DFT results

r2SCAN meta-GGA gives an O atom (bonded to 2 Ga; 3.18 Å from the defect) at an O vacancy (charge 0; the missing O was bonded to 1 In and 2 Ga; nearest metals Ga at 1.3 Å, Ga at 1.8 Å, In at 2.4 Å, Ga at 3.3 Å and Ga at 3.6 Å) in amorphous In-Ga oxide (In:Ga = 1:5) (remark: such values missed their lab check; a learned potential made the glass) a C_Q(¹⁷O) of -5.37 MHz and an asymmetry parameter η of the electric field gradient tensor of 0.62.
LAK on r2SCAN geometries predicts that an O atom (bonded to 2 In and 1 Zn at 1.95 to 2.10 Å) in amorphous indium zinc oxide with an atomic In:Zn ratio of 1:2 (defect-free, melt-quenched sample 7) (remark: such values missed their lab check; a learned potential made the glass) has a C_Q(¹⁷O) of 4.48 MHz.
LAK on r2SCAN geometries gives an O atom (bonded to 3 In and 1 Zn; 2.52 Å from the defect) at an O vacancy holding one H (charge +1; as H on metal; the missing O was bonded to 3 In and 1 Zn; nearest metals In at 2.0 Å, Zn at 2.2 Å, In at 2.2 Å, In at 2.7 Å and Zn at 3.3 Å) in amorphous indium zinc oxide with an atomic In:Zn ratio of 2:1 (remark: such values missed their lab check; a learned potential made the glass) a C_Q(¹⁷O) of 4.84 MHz.
r2SCAN with semicore states gives an O atom (bonded to 2 Ga and 1 Zn at 1.80 to 1.99 Å) in amorphous Ga-Zn oxide (Ga:Zn = 2:1) (defect-free, quenched sample 5) (remark: such values missed their lab check; a learned potential made the glass) a C_Q(¹⁷O) of 5.29 MHz.
LAK on r2SCAN geometries predicts that an O atom (bonded to 1 In and 2 Ga at 1.84 to 2.20 Å) in amorphous In-Ga oxide (In:Ga = 1:2) (defect-free, quenched sample 7) (remark: such values missed their lab check; a learned potential made the glass) has a C_Q(¹⁷O) of -4.08 MHz.
r2SCAN with semicore states gives an O atom (bonded to 1 Ga and 2 Zn at 1.82 to 1.95 Å) (the higher in coupling of 2 such) in amorphous Ga-Zn oxide (Ga:Zn = 1:1) (defect-free, quenched sample 6) (remark: such values missed their lab check; a learned potential made the glass) a C_Q(¹⁷O) of 5.89 MHz.
LAK on r2SCAN geometries gives an O atom (neighbours Ga at 1.84 Å (which has 4 O), Zn at 1.96 Å (3 O), Zn at 2.09 Å (5 O), Zn at 2.23 Å (4 O); 2.83 Å from the defect) at an O vacancy holding one H (charge +1; as H on metal; the missing O was bonded to 1 Ga and 3 Zn; nearest metals Ga at 1.8 Å, Zn at 2.0 Å, Zn at 2.3 Å, Zn at 2.8 Å and Ga at 3.4 Å) in amorphous multicomponent oxide with In, Ga and Zn cations in a mole ratio of 1:3:6 (remark: such values missed their lab check; a learned potential made the glass) a C_Q(¹⁷O) of -3.43 MHz and an asymmetry parameter η of the electric field gradient tensor of 0.57.
LAK on r2SCAN geometries gives an O atom (bonded to 1 In and 2 Ga; 3.77 Å from the defect) at interstitial H (charge -1; as H on metal; nearest metals In at 1.8 Å, In at 2.0 Å, Ga at 2.7 Å, In at 3.5 Å and In at 3.6 Å) in amorphous indium gallium oxide with an atomic In:Ga ratio of 2:1 (remark: such values missed their lab check; a learned potential made the glass; usually not the lowest form at this charge; includes a lasting rearrangement of the glass) a C_Q(¹⁷O) of 5.04 MHz.